First-principles data

r²SCAN+SOC run on InGa4As5 (R3m) (remark: doubtful: it includes the strain energy of another functional's geometry) finished: E_form = -0.4 eV atom⁻¹
rSCAN run on AlAs3BGa (Imm2, orthorhombic) (remark: doubtful: it includes the strain energy of another functional's geometry) finished: E_form = -0.2 eV atom⁻¹
r²SCAN+D3(BJ) run on BiO3Sc (R-3, rhombohedral) finished: E_form = -2.5 eV atom⁻¹
r²SCAN+D3(BJ)-ATM run on AsGaIn3P3 (R3m, rhombohedral) finished: E_form = -0.4 eV atom⁻¹
r²SCAN run on AlAsInP (P-4m2, tetragonal) finished: E_form = -0.5 eV atom⁻¹
PET-OMAD-S (machine-learned potential) run on B19 IrW (Pmma, orthorhombic) finished: E_form = -0.3 eV atom⁻¹
LDA run on In2N4ScY (I4/mmm, tetragonal) finished: E_form = -1.1 eV atom⁻¹
GGA-PBEsol run on N3NbTiZr (P-3m1, trigonal) finished: E_form = -1.6 eV atom⁻¹
GGA-PBEsol run on Al3CuY2 (P3m1, trigonal) finished: E_form = -0.4 eV atom⁻¹
GGA-PBEsol run on Al6LuTi (P-6m2, hexagonal) finished: E_form = -0.3 eV atom⁻¹
r²SCAN run on Ni2AuIn (P4/mmm) finished: E_form = -0.1 eV atom⁻¹
HSE06 run on MgPtCuIn (F-43m) finished: E_form = -0.5 eV atom⁻¹